Simulation summary

Calculations on VPtTe4 (space group P2/m) (-2% biaxial strain in the (001) plane) with PBE yield an average DOS within approximately ±0.2 eV of the Fermi level of 0.509 states/eV per atom, a spin polarization near the Fermi level of 37.78 % and a largest atomic spin magnetic moment of 2.062 μB.